Task: estimate the r²SCAN result for La2Ni9Sb (Cmmm).
Answer: states at Fermi level with spin-orbit coupling 0.65 per eV per atom

Task: estimate the r2SCAN+rVV10 result for RaSrTe2 (R-3m).
Answer: electron mass (in the ab plane) 0.39 m_e and electron mass (along c) 0.38 m_e

Q: What does r²SCAN give for HfWCr4 (F-43m)?
A: The unscreened plasma energy of free electrons is 4.11 eV, the lowest plasmon is 21.77 eV, the sunlight absorbed by an opaque piece is 38 %, the daylight through a 10 nm film is 8 % and the mean interband ε2 from 800 to 2500 nm is 32.

Q: What does r²SCAN give for HoNi4Cd (F-43m)?
A: The site moments without 4f moments (Ho) is -0.04 μB and the site moments without 4f moments (Ni) is 0.20 μB.

Task: estimate the r²SCAN result for Rb2NaHgF6 (I4/mmm).
Answer: other spins edge below the valence band top 0.23 eV and other spins edge above the conduction band bottom 4.06 eV

Task: estimate the r²SCAN result for Sc2MnPd9 (P4/mmm).
Answer: formation energy -0.69 eV/atom

Q: What does r²SCAN give for ScMg14Zr (P4/mmm)?
A: The permittivity at 633 nm (ε1) is -19 and the permittivity at 633 nm (ε2) is 21.

Q: What does r²SCAN give for Hg2Zn2O2(SO4)2·H2O (Pbcm)?
A: The electron mass (along b) is 0.43 m_e, the electron mass (along a) is 0.44 m_e and the electron mass (along c) is 0.84 m_e.